Calculated properties

When PdAuSb₂ (P3̄m1) (at 4 GPa) is calculated with r2SCAN meta-GGA, the V/N is 21.4 Å³ per atom.
We ran r2SCAN-L on IrPd (I41/amd) and found that its V/N is 14.8 Å³ per atom.